Simulation summary

Within r2SCAN meta-GGA, Sr2AmVO6 [Fm-3m] is found to have an absorption cross section per particle volume (C_abs/V) for a small sphere immersed in water, 400 to 700 nm of 4.1 μm²/μm³ and an absorption cross section per particle volume (C_abs/V) for a small sphere immersed in water, 700 to 1350 nm of 18 μm²/μm³.
Within r2SCAN meta-GGA, Al1 Ba1 In1 [Pnma] is found to have an absorption cross section per particle volume (C_abs/V) for a small sphere immersed in water, 400 to 700 nm of 11 μm²/μm³ and an absorption cross section per particle volume (C_abs/V) for a small sphere immersed in water, 700 to 1350 nm of 3.4 μm²/μm³.
Within r2SCAN meta-GGA, Sr5CaZn6 [Cmmm] is found to have an absorption cross section per particle volume (C_abs/V) for a small sphere immersed in water, 400 to 700 nm of 37 μm²/μm³ and an absorption cross section per particle volume (C_abs/V) for a small sphere immersed in water, 700 to 1350 nm of 7.6 μm²/μm³.
Within r2SCAN meta-GGA, Al3 B8 Ru9 [P-62m] is found to have an absorption cross section per particle volume (C_abs/V) for a small sphere immersed in water, 400 to 700 nm of 9.8 μm²/μm³ and an absorption cross section per particle volume (C_abs/V) for a small sphere immersed in water, 700 to 1350 nm of 5.0 μm²/μm³.
Co1 Mg1 Ni1 Zr1 [F-43m] was studied in r2SCAN meta-GGA, where its absorption cross section per particle volume (C_abs/V) for a small sphere immersed in water, 400 to 700 nm equals 15 μm²/μm³ and its absorption cross section per particle volume (C_abs/V) for a small sphere immersed in water, 700 to 1350 nm equals 5.7 μm²/μm³.
Within r2SCAN meta-GGA, CaRuIn4 [Cmcm] is found to have an absorption cross section per particle volume (C_abs/V) for a small sphere immersed in water, 400 to 700 nm of 18 μm²/μm³ and an absorption cross section per particle volume (C_abs/V) for a small sphere immersed in water, 700 to 1350 nm of 4.9 μm²/μm³.
Hf1 Pd1 Zr1 [P4/nmm] was studied in r2SCAN meta-GGA, where its absorption cross section per particle volume (C_abs/V) for a small sphere immersed in water, 400 to 700 nm equals 14 μm²/μm³ and its absorption cross section per particle volume (C_abs/V) for a small sphere immersed in water, 700 to 1350 nm equals 4.2 μm²/μm³.
Zr3TiN4 [R-3m] was studied in r2SCAN meta-GGA, where its absorption cross section per particle volume (C_abs/V) for a small sphere immersed in water, 400 to 700 nm equals 61 μm²/μm³ and its absorption cross section per particle volume (C_abs/V) for a small sphere immersed in water, 700 to 1350 nm equals 0.93 μm²/μm³.
Hf3 In1 [Pm-3m] was studied in r2SCAN meta-GGA, where its absorption cross section per particle volume (C_abs/V) for a small sphere immersed in water, 400 to 700 nm equals 16 μm²/μm³ and its absorption cross section per particle volume (C_abs/V) for a small sphere immersed in water, 700 to 1350 nm equals 3.9 μm²/μm³.
Within r2SCAN meta-GGA, La2 Pd4 Sn3 [Cmce] is found to have an absorption cross section per particle volume (C_abs/V) for a small sphere immersed in water, 400 to 700 nm of 19 μm²/μm³ and an absorption cross section per particle volume (C_abs/V) for a small sphere immersed in water, 700 to 1350 nm of 5.5 μm²/μm³.
Cu1 Pd2 Sn1 [Fm-3m] was studied in r2SCAN meta-GGA, where its absorption cross section per particle volume (C_abs/V) for a small sphere immersed in water, 400 to 700 nm equals 35 μm²/μm³ and its absorption cross section per particle volume (C_abs/V) for a small sphere immersed in water, 700 to 1350 nm equals 3.4 μm²/μm³.
Within r2SCAN meta-GGA, VMo14Cr [P4/mmm] is found to have an absorption cross section per particle volume (C_abs/V) for a small sphere immersed in water, 400 to 700 nm of 9.2 μm²/μm³ and an absorption cross section per particle volume (C_abs/V) for a small sphere immersed in water, 700 to 1350 nm of 4.1 μm²/μm³.
Within r2SCAN meta-GGA, BaZn2AlSn [I4mm] is found to have an absorption cross section per particle volume (C_abs/V) for a small sphere immersed in water, 400 to 700 nm of 12 μm²/μm³ and an absorption cross section per particle volume (C_abs/V) for a small sphere immersed in water, 700 to 1350 nm of 7.0 μm²/μm³.
Within r2SCAN meta-GGA, Co2 P1 Si3 [P-4m2] is found to have an absorption cross section per particle volume (C_abs/V) for a small sphere immersed in water, 400 to 700 nm of 13 μm²/μm³ and an absorption cross section per particle volume (C_abs/V) for a small sphere immersed in water, 700 to 1350 nm of 12 μm²/μm³.
Mg2 Ni1 Rh1 Sb2 [Ibam] was studied in r2SCAN meta-GGA, where its absorption cross section per particle volume (C_abs/V) for a small sphere immersed in water, 400 to 700 nm equals 14 μm²/μm³ and its absorption cross section per particle volume (C_abs/V) for a small sphere immersed in water, 700 to 1350 nm equals 12 μm²/μm³.
Within r2SCAN meta-GGA, Cu1 Ni9 Zn2 [P4/mmm] is found to have an absorption cross section per particle volume (C_abs/V) for a small sphere immersed in water, 400 to 700 nm of 19 μm²/μm³ and an absorption cross section per particle volume (C_abs/V) for a small sphere immersed in water, 700 to 1350 nm of 3.7 μm²/μm³.
Within r2SCAN meta-GGA, MnP-type palladium monogermanide [Pnma] is found to have an absorption cross section per particle volume (C_abs/V) for a small sphere immersed in water, 400 to 700 nm of 14 μm²/μm³ and an absorption cross section per particle volume (C_abs/V) for a small sphere immersed in water, 700 to 1350 nm of 5.7 μm²/μm³.
Al5 Cr1 Sc1 [P4/mmm] was studied in r2SCAN meta-GGA, where its absorption cross section per particle volume (C_abs/V) for a small sphere immersed in water, 400 to 700 nm equals 14 μm²/μm³ and its absorption cross section per particle volume (C_abs/V) for a small sphere immersed in water, 700 to 1350 nm equals 3.2 μm²/μm³.
Ga9 Pt2 Tb3 [Immm] was studied in r2SCAN meta-GGA, where its absorption cross section per particle volume (C_abs/V) for a small sphere immersed in water, 400 to 700 nm equals 12 μm²/μm³ and its absorption cross section per particle volume (C_abs/V) for a small sphere immersed in water, 700 to 1350 nm equals 4.3 μm²/μm³.
Within r2SCAN meta-GGA, Ag1 In2 Zr2 [C2/m] is found to have an absorption cross section per particle volume (C_abs/V) for a small sphere immersed in water, 400 to 700 nm of 13 μm²/μm³ and an absorption cross section per particle volume (C_abs/V) for a small sphere immersed in water, 700 to 1350 nm of 5.0 μm²/μm³.
Within r2SCAN meta-GGA, P3 Y1 Zr2 [Immm] is found to have an absorption cross section per particle volume (C_abs/V) for a small sphere immersed in water, 400 to 700 nm of 14 μm²/μm³ and an absorption cross section per particle volume (C_abs/V) for a small sphere immersed in water, 700 to 1350 nm of 13 μm²/μm³.
Within r2SCAN meta-GGA, Ir1 Mo1 Zn2 [P4mm] is found to have an absorption cross section per particle volume (C_abs/V) for a small sphere immersed in water, 400 to 700 nm of 7.2 μm²/μm³ and an absorption cross section per particle volume (C_abs/V) for a small sphere immersed in water, 700 to 1350 nm of 3.6 μm²/μm³.
Within r2SCAN meta-GGA, Y3Ga2Sn3 [Cmcm] is found to have an absorption cross section per particle volume (C_abs/V) for a small sphere immersed in water, 400 to 700 nm of 12 μm²/μm³ and an absorption cross section per particle volume (C_abs/V) for a small sphere immersed in water, 700 to 1350 nm of 4.0 μm²/μm³.
Within r2SCAN meta-GGA, Mg2 Nb1 Pd8 [C2/m] is found to have an absorption cross section per particle volume (C_abs/V) for a small sphere immersed in water, 400 to 700 nm of 11 μm²/μm³ and an absorption cross section per particle volume (C_abs/V) for a small sphere immersed in water, 700 to 1350 nm of 3.8 μm²/μm³.
Within r2SCAN meta-GGA, Cu1 Pt2 Rh1 [P4/mmm] is found to have an absorption cross section per particle volume (C_abs/V) for a small sphere immersed in water, 400 to 700 nm of 12 μm²/μm³ and an absorption cross section per particle volume (C_abs/V) for a small sphere immersed in water, 700 to 1350 nm of 2.0 μm²/μm³.
Ag1 Cu4 [Pmmn] was studied in r2SCAN meta-GGA, where its absorption cross section per particle volume (C_abs/V) for a small sphere immersed in water, 400 to 700 nm equals 29 μm²/μm³ and its absorption cross section per particle volume (C_abs/V) for a small sphere immersed in water, 700 to 1350 nm equals 1.2 μm²/μm³.
Within r2SCAN meta-GGA, Ga1 Pt1 Zn1 [P42/mmc] is found to have an absorption cross section per particle volume (C_abs/V) for a small sphere immersed in water, 400 to 700 nm of 25 μm²/μm³ and an absorption cross section per particle volume (C_abs/V) for a small sphere immersed in water, 700 to 1350 nm of 2.3 μm²/μm³.
Ag9 Sr1 Zn2 [I41/amd] was studied in r2SCAN meta-GGA, where its absorption cross section per particle volume (C_abs/V) for a small sphere immersed in water, 400 to 700 nm equals 26 μm²/μm³ and its absorption cross section per particle volume (C_abs/V) for a small sphere immersed in water, 700 to 1350 nm equals 1.4 μm²/μm³.
Au1 N1 Ti1 Zr2 [P4/mmm] was studied in r2SCAN meta-GGA, where its absorption cross section per particle volume (C_abs/V) for a small sphere immersed in water, 400 to 700 nm equals 16 μm²/μm³ and its absorption cross section per particle volume (C_abs/V) for a small sphere immersed in water, 700 to 1350 nm equals 4.5 μm²/μm³.
B1 Co4 Y1 [P6/mmm] was studied in r2SCAN meta-GGA, where its absorption cross section per particle volume (C_abs/V) for a small sphere immersed in water, 400 to 700 nm equals 16 μm²/μm³ and its absorption cross section per particle volume (C_abs/V) for a small sphere immersed in water, 700 to 1350 nm equals 4.2 μm²/μm³.
Ca3Pd8Au [R3m] was studied in r2SCAN meta-GGA, where its absorption cross section per particle volume (C_abs/V) for a small sphere immersed in water, 400 to 700 nm equals 21 μm²/μm³ and its absorption cross section per particle volume (C_abs/V) for a small sphere immersed in water, 700 to 1350 nm equals 5.1 μm²/μm³.
La2Ni2Ag [P4/mbm] was studied in r2SCAN meta-GGA, where its absorption cross section per particle volume (C_abs/V) for a small sphere immersed in water, 400 to 700 nm equals 19 μm²/μm³ and its absorption cross section per particle volume (C_abs/V) for a small sphere immersed in water, 700 to 1350 nm equals 4.8 μm²/μm³.